{"formula": "a-GaZnO (Ga:Zn = 2:1)", "case": "Ga atom (bonded to 4 O at 1.84 to 1.86 Å) (the lower in coupling of 2 such), quenched sample no. 3, free of defects", "xc": "HSE06 on r2SCAN geometries", "remark": "such values missed their lab check; a learned potential made the glass", "⁷¹Ga NMR quadrupolar coupling parameter C_Q [MHz]": 5.6}